Computed values

| compound | method | remark | distance from the P atom to its nearest neighbour, Mo (charge +1) [Å] | Bader charge of the P atom (charge +1) [e] | net spin moment (charge 0) [μB] | distance from the P atom to its nearest neighbour, Mo (charge 0) [Å] | Bader charge of the P atom (charge 0) [e] | net spin moment (charge -1) [μB] |
|---|---|---|---|---|---|---|---|---|
| P on S's site beside a vacancy of S in the same plane in free-standing monolayer 2H-MoS2 | HSE | such sites, shapes and spins missed their lab check | 2.34 | -0.40 | 1 | 2.35 | -0.43 | 0.0 |